Calculated properties

r2SCAN+rVV10 gives the (211) surface of CO [Pnma] a surface energy γ of 0.06 J/m².
DFT (r2SCAN) gives a Li2TeS3(100) slab [P2_1/c] a surface energy γ of 0.16 J/m².